Simulation summary

ZnAl2O4 spinel [Fd-3m], -0.75% uniaxial strain along [110] by PBEsol -> calculated band gap E_g 4.0 eV
GaBP2 [R3m, #160] by r²SCAN+D3(BJ) -> calculated direct gap E_g,dir 1.568 eV